Calculated properties

With HSE06 on r2SCAN geometries, we obtain for the 4H polytype of SiC (P6₃mc) in which antimony occupies 1.56% of the carbon sites (7.6×10²⁰ dopants per cm³) (charge-neutral periodic doping, hexagonal site bonded to 4 silicon atoms, cell fixed to the undoped r2SCAN lattice, dopant site symmetry 3m, no spin-orbit interaction) (remark: not checked against measurements; another form is close in energy, and other methods may prefer it) a Fermi level position above the CBM (pristine host, same electron density, compensating jellium) of 0.291 eV.